non-crystalline InGaZnO₄, Ga atom (bonded to 4 O; 3.95 Å from the defect) at an O vacancy holding one H (charge +1; as H on metal; the missing O was bonded to 2 In, 1 Ga and 1 Zn; nearest metals Ga at 2.0 Å, In at 2.3 Å, Zn at 2.3 Å, In at 2.4 Å and Zn at 3.3 Å); DFT (r2SCAN) (remark: not checked against measurements; a learned potential made the glass; without the cell's charged background, about 0.2 eV higher per unit of positive charge; with the core hole its sign may differ); initial-state Ga 1s binding-energy shift (relative to its element's mean in the defect-free film) 0.17 eV; initial-state Ga 1s binding-energy shift (relative to the same atom without the defect) 0.10 eV
non-crystalline Ga₂O₃, Ga atom (bonded to 4 O; 3.59 Å from the defect) at an O vacancy (charge +2; the missing O was bonded to 4 Ga; nearest metals Ga at 2.1 Å, Ga at 2.2 Å, Ga at 2.3 Å, Ga at 2.4 Å and Ga at 3.3 Å); DFT (r2SCAN) (remark: not checked against measurements; a learned potential made the glass; without the cell's charged background, about 0.2 eV higher per unit of positive charge; with the core hole its sign may differ); initial-state Ga 1s binding-energy shift (relative to its element's mean in the defect-free film) 0.39 eV; initial-state Ga 1s binding-energy shift (relative to the same atom without the defect) 0.20 eV